{"compound": "a-InGaZnO4 (cooling rate 3 K/ps)", "system": "O atom (bonded to 3 In; 3.56 Å from the defect) at interstitial H (charge -1; as a hydroxyl; nearest metals In at 2.3 Å, Ga at 2.5 Å, In at 2.5 Å, Ga at 2.8 Å and Zn at 3.0 Å)", "method": "r2SCAN meta-GGA", "remark": "such values missed their lab check; a learned potential made the glass; metals trap two of the electrons, and in HSE06 such forms are almost never as stable as charge +1", "¹⁷O QCC (C_Q) [MHz]": 4.53, "electric field gradient asymmetry parameter": 0.57}
{"compound": "a-InGaZnO (In:Ga:Zn = 1:2:1)", "system": "O atom (bonded to 3 Ga and 1 Zn at 1.84 to 2.27 Å), sample 3, generated by quenching, no defect introduced", "method": "r²SCAN with semicore states", "remark": "such values missed their lab check; a learned potential made the glass", "¹⁷O QCC (C_Q) [MHz]": 4.17}
{"compound": "a-InGaZnO (In:Ga:Zn = 5:1:3)", "system": "O atom (bonded to 2 In, 1 Ga and 1 Zn; 3.17 Å from the defect) at interstitial H (charge +1; as a hydroxyl; nearest metals In at 2.5 Å, In at 2.7 Å, Zn at 2.8 Å, In at 2.9 Å and In at 3.0 Å)", "method": "LAK on r²SCAN geometries", "remark": "such values missed their lab check; a learned potential made the glass", "¹⁷O QCC (C_Q) [MHz]": 2.93}
{"compound": "a-InGaZnO (In:Ga:Zn = 10:1:1)", "system": "O atom (bonded to 4 In; to 3 In without the defect; 3.76 Å from the defect) at an O vacancy holding one H (charge +1; as H on metal; the missing O was bonded to 4 In; nearest metals In at 2.2 Å, In at 2.2 Å, In at 2.3 Å, In at 2.3 Å and In at 3.4 Å)", "method": "HSE06 on r²SCAN geometries", "remark": "such values missed their lab check; a learned potential made the glass", "¹⁷O QCC (C_Q) [MHz]": 3.71}
{"compound": "amorphous In-Ga-Zn oxide (In:Ga:Zn = 1:3:2)", "system": "O atom (bonded to 2 Ga and 1 Zn; 3.84 Å from the defect) at interstitial H (charge -1; as a hydroxyl; nearest metals Ga at 2.4 Å, In at 2.7 Å, In at 2.8 Å, Ga at 3.1 Å and Zn at 3.4 Å)", "method": "LAK on r²SCAN geometries", "remark": "such values missed their lab check; a learned potential made the glass; metals trap two of the electrons, and in HSE06 such forms are almost never as stable as charge +1", "¹⁷O QCC (C_Q) [MHz]": 5.37}
{"compound": "amorphous In-Ga-Zn oxide (In:Ga:Zn = 1:3:6)", "system": "O atom (bonded to 1 In, 1 Ga and 2 Zn at 1.93 to 2.12 Å), defect-free, quenched sample 4", "method": "HSE06 on r²SCAN geometries", "remark": "such values missed their lab check; a learned potential made the glass", "¹⁷O QCC (C_Q) [MHz]": -1.78}
{"compound": "a-InGaZnO (In:Ga:Zn = 2:1:2)", "system": "O atom (bonded to 3 In and 1 Zn; 3.76 Å from the defect) at interstitial H (charge +1; as a hydroxyl; nearest metals In at 2.6 Å, In at 2.7 Å, Zn at 2.7 Å, Zn at 2.8 Å and Zn at 3.0 Å)", "method": "LAK on r²SCAN geometries", "remark": "such values missed their lab check; a learned potential made the glass", "¹⁷O QCC (C_Q) [MHz]": -1.43}
{"compound": "a-InGaZnO (In:Ga:Zn = 4:1:1)", "system": "O atom (bonded to 3 In and 1 Zn; to 2 In and 1 Zn without the defect; 3.86 Å from the defect) at an O vacancy holding one H (charge +1; as H on metal; the missing O was bonded to 3 In and 1 Zn; nearest metals Zn at 1.9 Å, In at 2.1 Å, In at 2.2 Å, In at 2.4 Å and In at 3.6 Å)", "method": "HSE06 on r²SCAN geometries", "remark": "such values missed their lab check; a learned potential made the glass", "¹⁷O QCC (C_Q) [MHz]": -1.85}
{"compound": "a-InGaZnO (In:Ga:Zn = 2:1:1)", "system": "O atom (of a hydroxyl; neighbours Zn at 1.99 Å (which has 4 O), In at 2.23 Å (6 O), In at 2.35 Å (7 O); H at 0.969 Å; 0.97 Å from the defect) at interstitial H (charge -1; as a hydroxyl; nearest metals Zn at 2.3 Å, In at 2.6 Å, In at 2.7 Å, In at 3.0 Å and In at 3.0 Å)", "method": "r2SCAN meta-GGA", "remark": "such values missed their lab check; a learned potential made the glass; it may ionize in a larger cell; metals trap two of the electrons, and in HSE06 such forms are almost never as stable as charge +1", "¹⁷O QCC (C_Q) [MHz]": -6.93, "electric field gradient asymmetry parameter": 0.43}
{"compound": "amorphous In-Ga-Zn oxide (In:Ga:Zn = 1:1:2)", "system": "O atom (bonded to 2 In and 2 Zn at 1.94 to 2.29 Å), defect-free, quenched sample 2", "method": "r2SCAN meta-GGA", "remark": "such values missed their lab check; a learned potential made the glass", "¹⁷O QCC (C_Q) [MHz]": 1.95, "electric field gradient asymmetry parameter": 0.71}
{"compound": "amorphous oxide of Ga and Zn in the atomic ratio 1:2", "system": "O atom (bonded to 4 Zn; 3.96 Å from the defect) at interstitial H (charge -1; as a hydroxyl; nearest metals Zn at 2.5 Å, Zn at 2.7 Å, Zn at 2.8 Å, Ga at 2.9 Å and Ga at 3.0 Å)", "method": "r2SCAN meta-GGA", "remark": "such values missed their lab check; a learned potential made the glass; it may ionize in a larger cell; metals trap two of the electrons, and in HSE06 such forms are almost never as stable as charge +1", "¹⁷O QCC (C_Q) [MHz]": 2.92, "electric field gradient asymmetry parameter": 0.51}
{"compound": "amorphous oxide of In and Zn in the atomic ratio 1:5", "system": "O atom (bonded to 1 In and 3 Zn; 2.78 Å from the defect) at an O vacancy (charge +2; the missing O was bonded to 4 Zn; nearest metals Zn at 2.0 Å, Zn at 2.4 Å, Zn at 2.4 Å, Zn at 2.5 Å and Zn at 3.2 Å)", "method": "r2SCAN meta-GGA", "remark": "such values missed their lab check; a learned potential made the glass; includes a lasting rearrangement of the glass", "¹⁷O QCC (C_Q) [MHz]": -2.32, "electric field gradient asymmetry parameter": 0.61}
{"compound": "In2O3 in the amorphous state", "system": "O atom (bonded to 4 In; 2.78 Å from the defect) at interstitial H (charge -1; as H on metal; nearest metals In at 1.8 Å, In at 2.2 Å, In at 2.8 Å, In at 3.4 Å and In at 3.5 Å)", "method": "r2SCAN meta-GGA", "remark": "such values missed their lab check; a learned potential made the glass; usually not the lowest form at this charge", "¹⁷O QCC (C_Q) [MHz]": -1.99, "electric field gradient asymmetry parameter": 0.76}
{"compound": "a-InGaZnO (In:Ga:Zn = 2:2:1)", "system": "O atom (bonded to 3 In and 1 Ga at 2.06 to 2.31 Å), sample 5, generated by quenching, no defect introduced", "method": "LAK on r²SCAN geometries", "remark": "such values missed their lab check; a learned potential made the glass", "¹⁷O QCC (C_Q) [MHz]": 1.53}
{"compound": "amorphous oxide of Ga and Zn in the atomic ratio 5:1", "system": "O atom (bonded to 3 Ga and 1 Zn; 3.26 Å from the defect) at interstitial H (charge -1; as H on metal; nearest metals Ga at 1.6 Å, Ga at 2.4 Å, Ga at 2.9 Å, Ga at 3.0 Å and Zn at 3.1 Å)", "method": "HSE06 on r²SCAN geometries", "remark": "such values missed their lab check; a learned potential made the glass; usually not the lowest form at this charge; the sign means little, as η is near 1", "¹⁷O QCC (C_Q) [MHz]": 1.30}
{"compound": "amorphous oxide of In and Zn in the atomic ratio 1:1", "system": "O atom (bonded to 3 In and 1 Zn; 2.99 Å from the defect) at an O vacancy (charge +2; the missing O was bonded to 2 In and 2 Zn; nearest metals Zn at 2.3 Å, In at 2.5 Å, In at 2.7 Å, Zn at 3.1 Å and Zn at 3.2 Å)", "method": "HSE06 on r²SCAN geometries", "remark": "such values missed their lab check; a learned potential made the glass", "¹⁷O QCC (C_Q) [MHz]": -2.40}